Computed values

formula & symmetry & theory & theoretical direct gap E_g^dir [eV] & theoretical band gap with SOC [eV] & theoretical direct band gap with SOC [eV] \\
\hline
LuSrIO6 & P-31c & DFT-HSE06 & 4.63 & 4.45 & 4.61 \\